{"compound": "TaNbFe₂Sb₂", "space_group": "Pm", "method": "r²SCAN", "bandgap (r2SCAN, SOC not included) [eV]": 0.84}
{"compound": "C2H5NaO6P2Zn", "space_group": "P21/c", "method": "r²SCAN", "bandgap (r2SCAN, SOC not included) [eV]": 5.46}
{"compound": "Ga₃HfBr₇", "space_group": "Cm", "method": "r²SCAN", "bandgap (r2SCAN, SOC not included) [eV]": 2.56}
{"compound": "Cs₂Na₂TiTe₄", "space_group": "C222", "method": "r²SCAN", "bandgap (r2SCAN, SOC not included) [eV]": 1.53}
{"compound": "Cs3OsH7", "space_group": "Fmm2", "method": "r²SCAN", "bandgap (r2SCAN, SOC not included) [eV]": 2.52}
{"compound": "C9H10N2O4", "space_group": "P-1", "method": "r²SCAN", "bandgap (r2SCAN, SOC not included) [eV]": 2.24}
{"compound": "Rb2HfI5Br", "space_group": "I4mm", "method": "r²SCAN", "bandgap (r2SCAN, SOC not included) [eV]": 2.33}
{"compound": "C15H15F3N2O2S", "space_group": "P-1", "method": "r²SCAN", "bandgap (r2SCAN, SOC not included) [eV]": 2.98}